Al1 As2 In2 P1 in P3m1, arsenic-site germanium (Ge_As) (site 3 of 4), on 1 of 16 sublattice sites by DFT-HSE06 → calculated gap between filled and empty levels 0.000 eV
GaAl4N5 in I-4, (100) surface, 10.4 Å film by DFT-HSE06 → calculated band gap 1.89 eV
In3 Pu1 in Pm-3m, neutral indium vacancy defect (v_In), supercell of 32 atoms by DFT-HSE06 → density of states within about 0.4 eV of the Fermi level 0.382 states/eV per atom, net spin moment of the cell 0.000 μB, largest spin moment on one atom 5.017 μB
Al1 In2 P3 (110) surface in Cmc2₁, 4.0 Å thick layer by r2SCAN+rVV10 → surface energy 0.71 J/m2
Br4 F2 Nb1 Rb2 (110) surface in C2/m, 5.9 Å thick layer by WC (remark: doubtful: a missing or small moment may come from starting with too little spin, or none) → density of states within about 0.2 eV of the Fermi level 0.578 states/eV per atom
titanite-type CaGe2O5 in C2/c, S substituting for O (site 1 of 3), 1 in 20 by DFT-PBEsol (remark: doubtful: the cell isn't fully relaxed) → calculated widest gap near the Fermi level 1.561 eV, calculated gap between filled and empty levels 1.561 eV
Hf4S5Se2Te in Cm, neutral S vacancy (site 2 of 5), 24-atom cell by OFR2 → density of states within about 0.4 eV of the Fermi level 0.312 states/eV per atom
Sc3PdAg2 in P4/mmm, neutral Sc vacancy (14-fold site), 24-atom cell, from the pure elements by DFT-r2SCAN → formation energy 1.99 eV
Ag7 Au1 in Fm-3m, neutral interstitial oxygen (Oᵢ), supercell of 32 atoms by DFT-PBEsol (remark: doubtful) → density of states within about 0.4 eV of the Fermi level 0.282 states/eV per atom
C5 Ta3 Ti2 in R-3m by r2SCAN+SOC (remark: doubtful: it includes the strain energy of another functional's geometry) → formation energy -0.88 eV/atom
2H delafossite CuAlO₂, aluminum-site gold (Au_Al), on 1 of 8 sublattice sites by AM05+U (remark: doubtful) → calculated widest gap near the Fermi level 0.621 eV, calculated gap between filled and empty levels 0.000 eV
stannite Cu2HgSiTe4 in I-42m, (100) surface, 6.1 Å film by DFT-r2SCAN → ionization energy 5.09 eV
P1 Sb1 Sn1 Zn1 in I2₁2₁2₁, phosphorus-site selenium (Se_P), on 1 of 8 sublattice sites by PBEsol+D3 (remark: doubtful: it includes the strain energy of another functional's geometry) → substitution energy -0.11 eV
C2 Ga2 Ta1 Ti3 (11-20) surface in P3m1, 7.6 Å thick layer by DFT-r2SCAN → work function 3.27 eV
Bi2 Ni1 Zr4 in I4/mcm by MACE-MPA-0 (machine-learned potential) → shear modulus (Hill average) 34.05 GPa, Young's modulus (Hill average) 87.62 GPa, elastic constant C11 107.3 GPa, elastic constant C12 40.57 GPa, elastic constant C13 44.25 GPa, elastic constant C33 151.2 GPa
Ba3 O9 Sn2 Ta1 in P2/m, neutral oxygen vacancy defect (v_O) (site 1 of 4), supercell of 30 atoms by DFT-r2SCAN → mean outward shift of the defect site's first shell of neighbours -0.067 Å, largest shift of a host atom 0.231 Å
half-Heusler TiPtGe, platinum-site beryllium (Be_Pt), on 1 of 8 sublattice sites by DFT-HSE06 (remark: doubtful: it includes the strain energy of another functional's geometry) → substitution energy 4.22 eV
θ-MnN in I4/mmm, Sb substituting for Mn, 1 in 16 by r2SCAN+rVV10 → substitution energy 3.94 eV
Ca5 Mg1 S6 (010) surface in C2/m, 5.9 Å thick layer by MACE-MPA-0 (machine-learned potential) → surface energy 0.97 J/m2
Mo1 N4 Sc3 in P2/c by PET-OMAD-S (machine-learned potential) (remark: without LO-TO splitting) → highest zone-center phonon frequency 642 cm-1
Mg1 Pt2 Si2 Y1 (11-20) surface in P-3m1, 6.3 Å thick layer by DFT-r2SCAN → work function 4.27 eV
Bi1 O3 V1 (100) surface in Pnma, 5.6 Å thick layer by DFT-PBEsol → net magnetic moment 0.20 μB/atom
Rh3 Sn4, slab cut parallel to the (100) plane, ~12 Å thick, outermost Rh replaced by Co by DFT-PBEsol → mean distance to the nearest neighbour 2.565 Å, height between the outermost atoms 10.69 Å, distance from a replaced site to the nearest atom of the rest of the film 2.479 Å
Ge1 Hg1 Te1 in P3m1, neutral germanium vacancy defect (v_Ge), supercell of 27 atoms by DFT-PBEsol → density of states within about 0.4 eV of the Fermi level 0.310 states/eV per atom